According to RPBE//r²SCAN+rVV10, the reaction Zr-O-H* + SiH3(NiPr2) → Zr-O-SiH3* + HNiPr2 (next cycle's ligand exchange; following O-H* + ZrCl4 → O-ZrCl3* + HCl and then O-ZrCl3* + H2O → O-ZrCl2(OH)* + HCl and then O-ZrCl2(OH)* + H2O → O-ZrCl(OH)2* + HCl and then O-ZrCl(OH)2* + H2O → O-Zr(OH)3* + HCl; the grafted Zr is bonded to one O and one OH of the surface) on α-cristobalite SiO2(101) with 4.9 single silanols per nm² (1.63 nm² cell) (remark: r2SCAN+rVV10 missed its lab check on barriers; a higher saddle may lie on the way) has a ΔE‡, largest minimum-to-saddle rise of 0.10 eV and a saddle-point energy relative to the reactant asymptote of 0.66 eV.
At the rev-vdW-DF2//r²SCAN+rVV10 level, the etch step (*Si)2SiF2 + Br2(g) → (*Si)SiBrF2 + *SiBr (Br2 breaking the Si-Si back bond; once the site has reacted with 1 F2) on F-Si(100) surface (2×1, 1 F on each dimer atom) (lateral cell size: 1.18 nm²) (remark: r2SCAN+rVV10 missed its lab check on barriers; a lower path may exist) shows an activation energy E_a with respect to the adsorbed reactant state of 0.52 eV, a saddle-point energy relative to the separated-reactant asymptote of 0.28 eV, an energy barrier for the reverse reaction of 1.56 eV and an overall energy barrier (largest rise from any state to a later one) of 0.52 eV.
At the rev-vdW-DF2//r²SCAN+rVV10 level, the etch step (*Ge)GeCl3 + Cl(g) → *Ge• + GeCl4(g) (Cl• breaking the last Ge-Ge back bond; once the site has reacted with 2 HCl) on Ge(111):H with one H per top Ge (in-plane supercell area: 1.25 nm2) (remark: r2SCAN+rVV10 missed its lab check on barriers; a barrierless path may exist; semilocal DFT tends to lower or remove radicals' barriers) shows an energy barrier from the adsorbed state of 0.14 eV.
According to RPBE//r²SCAN+rVV10, the etch step *AlF2 + HF(g) → *AlF2-F + H (on 1 O), where F is shared with Al (HF splitting its H-F bond; once the site has reacted with 2 HF) on bare amorphous Al2O3 (at a site with one Al that starts bonded to F at 1.67, F at 1.75, O at 1.87, O at 1.89 and O at 1.94 Å, 1.11 nm² cell) (remark: not checked against measurements; a barrierless path may exist; a higher saddle may lie on the way; one patch of a glass that a learned potential made; the molecule first splits at other atoms; the saddle covers only a later part of the step) has a reaction barrier with an intermediate as the reference of 0.64 eV and a saddle-point energy relative to the separated-reactant asymptote of -0.46 eV.
According to rev-vdW-DF2//r²SCAN+rVV10, the reaction OH* + AcOH → OAc* + H2O (surface group's replacement) on amorphous InGaZnO4 with 6.9 OH per nm² (1.16 nm² cell) (remark: not checked against measurements; one patch of a glass that a learned potential made) has a reaction barrier with respect to the adsorbed initial state of 0.01 eV, a saddle-point energy relative to the reactant asymptote of -1.16 eV, a reverse barrier from the adsorbed products of 0.01 eV and an overall kinetic barrier (largest E_later − E_earlier over all pairs of states, counting desorption) of 0.66 eV.
According to r²SCAN+rVV10, the etch step (*N)SiF3 + HF(g) + NH3(g) → *NH + NH3(g) + SiF4(g) (HF breaking the last Si-N back bond, with NH3 as the proton's relay; once the site has reacted with 2 HF) on β-Si3N4(0001) with 6.0 × 10¹⁴ F/cm² and 6.0 × 10¹⁴ NH/cm² (lateral cell size: 1.50 nm²) (remark: this method missed its lab check on barriers) has a reaction barrier with an intermediate as the reference of 1.06 eV, a saddle-point energy relative to the separated-reactant asymptote of -0.31 eV, a reverse barrier from the adsorbed products of 1.27 eV and an overall barrier height (greatest energy of any state above any preceding one, desorption steps included) of 1.06 eV.
At the ωB97M-V//r²SCAN+rVV10 level, the reaction O-H* + SiH3(NiPr2) → O-SiH3* + HNiPr2 (first ligand exchange) on 4H-polytype SiC(0001) with an OH on every top-layer Si (0.98 nm² simulation cell) (remark: r2SCAN+rVV10 missed its lab check on barriers; a higher saddle may lie on the way; a lower path may exist; on the hexagonally stacked one of this polytype's two terraces) shows an energy barrier measured from the adsorbed state of 0.69 eV and a ΔE_TS with reactants at infinite separation as reference of 0.10 eV.
At the r²SCAN+rVV10 level, the etch step (*GeH)(*Si)2Si(OH) + H2O(g) → (*Si)2Si(OH)2 + *GeH2 (H2O breaking the Si-Ge dimer bond) on hydrogen-passivated Si0.5Ge0.5(100)-2×1 surface with a single H bonded to every dimer atom (initial d(Si–O) = 1.66 Å, d(Si–Si) = 2.35 and 2.36 Å, d(Si–Ge) = 2.47 Å at the reacting Si, 2.47 Å bond cleaved, 1.22 nm² supercell) (remark: this method missed its lab check on barriers; one random arrangement of the alloy) shows an activation energy E_a with respect to the adsorbed reactant state of 1.17 eV.
At the rev-vdW-DF2//r²SCAN+rVV10 level, the reaction AsH2* + H* → AsH* + H2(g) (elimination from an adsorbed fragment; the group's H leaves with the other site's H) at two bonded surface atoms (Ga-AsH2 and Sb-H) on otherwise bare GaSb(110) (1.58 nm² simulation cell) (remark: not checked against measurements) shows a ΔE‡ of 1.15 eV.
At the rev-vdW-DF2//r²SCAN+rVV10 level, the reaction H* + H* → H2(g) (recombinative desorption) at two top atoms that face each other across a trough (Ga-H and P-H) on otherwise clean GaP(110) (1.25 nm² cell) (remark: r2SCAN+rVV10 missed its lab check on barriers) shows a reaction barrier of 0.68 eV.
According to rev-vdW-DF2//r²SCAN+rVV10, the reaction H2O(g) → OH* + H* (dissociative adsorption; OH goes to the Ga atom and H to the As atom) at two bonded surface atoms (bare Ga and bare As) on clean GaAs (110) (1.35 nm² simulation cell) (remark: r2SCAN+rVV10 missed its lab check on barriers) has an energy barrier measured from the adsorbed state of 1.44 eV, a ΔE_TS with reactants at infinite separation as reference of 0.65 eV and an activation energy for the back reaction of 0.56 eV.
At the RPBE//r²SCAN+rVV10 level, the reaction SnCl4(g) + H* → SnCl3* + HCl(g) (exchange with a surface group; the two bonds swap partners) at a surface Sn atom next to Ge on Ge(001) surface with a 2×1 surface unit cell and H termination (2.56 nm² simulation cell) (remark: not checked against measurements) shows an energy barrier measured from the adsorbed state of 0.98 eV, a ΔE_TS with reactants at infinite separation as reference of 1.44 eV, a reverse barrier from the adsorbed products of 1.51 eV and an overall kinetic barrier for reaction and desorption (largest cumulative climb between any state and a later one) of 1.44 eV.
At the r²SCAN+rVV10 level, the reaction O-H* + SiH2(NHtBu)2 → O-SiH2(NHtBu)* + tBuNH2 (first ligand exchange) on hydroxylated monoclinic HfO2(-111), with 2.3 terminal OH and 2.3 bridging OH per nm² (computational cell spanning 1.31 nm^2) (remark: this method missed its lab check on barriers; a more strongly bound state lies off this path; the gas binds more strongly elsewhere, from where a barrier would be higher; the saddle may be that of another motion) shows a reaction barrier with respect to the adsorbed initial state of 0.36 eV.
At the RPBE//r²SCAN+rVV10 level, the reaction O-H* + SiH3(NiPr2) → O-SiH3* + HNiPr2 (first ligand exchange) on hydroxylated bixbyite In2O3(111), with 3.4 bridging OH per nm² (1.78 nm² cell) (remark: r2SCAN+rVV10 missed its lab check on barriers; a barrierless path may exist; a lower path may exist; the saddle may be that of another motion) shows an energy barrier measured from the adsorbed state of 0.54 eV, a ΔE_TS with reactants at infinite separation as reference of 0.81 eV and a reverse barrier from the adsorbed products of 0.59 eV.
According to RPBE//r²SCAN+rVV10, the reaction O-AlMe(OiPr)* + H2O → O-Al(OH)(OiPr)* + CH4 (co-reactant's ligand exchange; following O-H* + AlMe2(OiPr) → O-AlMe(OiPr)* + CH4; the grafted Al is bonded to one O and one OH of the surface) on hydroxylated h-La2O3(0001) with 10.0 OH/nm² (1.20 nm² simulation cell) (remark: r2SCAN+rVV10 missed its lab check on barriers) has an energy barrier measured from the adsorbed state of 1.11 eV, a ΔE_TS with reactants at infinite separation as reference of 0.98 eV and a reverse barrier from the adsorbed products of 2.48 eV.
At the RPBE//r²SCAN+rVV10 level, the etch step *RuF4 + *F → RuF5(g) (the Ru is an adatom, and takes F from the terrace) on Ru(10-10) bearing 4.4 terrace F per nm² (in-plane supercell area: 0.92 nm2) (remark: not checked against measurements; its electronic state is in doubt; other bonds change too; r2SCAN+rVV10's magnetism here may be an artefact) shows a kinetic barrier of 0.90 eV and a reverse barrier from the adsorbed products of 0.72 eV.
At the r²SCAN+rVV10 level, the reaction Mg(C5H5)2(g) → MgC5H5* + C5H5* (dissociative adsorption; MgC5H5 goes to the N atom and C5H5 to the Ga atom) at two top atoms that face each other across a trough (bare Ga and bare N) on clean GaN (10-10) (1.32 nm² simulation cell) (remark: this method missed its lab check on barriers; a higher saddle may lie on the way; a lower path may exist; crowded by its periodic images; the saddle covers only a later part of the step) shows an E_act, measured from the start of the reaction coordinate of 0.43 eV and a ΔE_TS with reactants at infinite separation as reference of -2.28 eV.